First-principles data

According to r2SCAN+rVV10, a top Al atom (originally bonded to 6 F) carrying 1 H (the surface has 1 F fewer) on α-AlF3(01-12) at the hexacoordinated surface site (cell area 1.92 nm²) has a Bader net atomic charge (NAC) of Al of 2.58 e, an outward displacement of the Al atom of 0.07 Å, a smallest bond length linking the aluminum atom to the surface of 1.85 Å and a number of surface bonds retained by the Al atom of 5.